Computed values

Formula & Case & Theory & Remark & Result \\
\hline
amorphous SiO2 with 4.1 F per nm² & etch step (*O)2SiF2 + COF2(g) → (*O)SiF3 + *OCOF (COF2 breaking the Si-O back bond; once the site has reacted with 1 HF), at the Si that starts bonded to F at 1.56, F at 1.57, O at 1.60 and O at 1.60 Å, whose 1.60 Å bond breaks, 1.45 nm² cell & r2SCAN+rVV10 & this method missed its lab check on barriers; one patch of a glass that a learned potential made; one site of one small amorphous model; the surface is metastable, as it has a lower form & E_a (from the adsorbed state) 1.83 eV; transition-state energy minus the sum of the isolated reactant energies 1.36 eV; energy barrier for the reverse reaction 2.05 eV; overall reaction barrier, taken as the greatest climb from any state to one after it 1.83 eV \\
β-Si3N4(0001) with 6.0 NH2 and 6.0 NH per nm² & reaction N-W(NtBu)2(NMe2)* + NH3 + NH3 → N-W(NtBu)2(NH2)* + HNMe2 + NH3 (co-reactant's ligand exchange; following N-H* + W(NtBu)2(NMe2)2 → N-W(NtBu)2(NMe2)* + HNMe2; the grafted W is bonded to one NH of the surface), 1.50 nm² cell & RPBE//r2SCAN+rVV10 & r2SCAN+rVV10 missed its lab check on barriers; a higher saddle may lie on the way & activation energy E_a measured from the adsorbed state 2.61 eV; energy of the activated complex with the isolated reactants taken as zero 2.56 eV; transition-state energy relative to the adsorbed products 0.88 eV \\
hydrogen-covered (110) surface of silicon & reaction GeH3SiH3(g) + H* → GeH3* + SiH4(g) (exchange with a surface group; the molecule's Ge atom gives one of its own H atoms to the leaving group, and takes the surface's) at a surface Si atom, in-plane supercell area of 1.25 nm² & rev-vdW-DF2//r2SCAN+rVV10 & not checked against measurements; the saddle covers only part of the step & activation energy E_a measured from the adsorbed state 1.36 eV; energy of the activated complex with the isolated reactants taken as zero 1.10 eV; transition-state energy relative to the adsorbed products 1.51 eV; overall E_a (max. rise from any state to a later state, incl. desorption) 1.36 eV \\
(100)-oriented germanium (2×1 surface, 1 OH + 1 H on each dimer, all OH on one side of the dimer row) & etch step (*Ge)2(*GeH)Ge(OH) + HF(g) + HF(g) → (*Ge)2(*GeH)GeF + HF(g) + H2O(g) (HF replacing OH, with a second HF as the proton's relay), at the Ge initially bonded to O at 1.80 Å and to Ge at 2.44, 2.45 and 2.52 Å, breaking its 1.80 Å bond, 1.28 nm² cell & RPBE//r2SCAN+rVV10 & r2SCAN+rVV10 missed its lab check on barriers & E_a (from the adsorbed state) 0.58 eV; transition-state energy minus the sum of the isolated reactant energies -0.36 eV; transition-state energy relative to the adsorbed products 0.32 eV; overall E_a (max. rise from any state to a later one, incl. desorption) 0.59 eV \\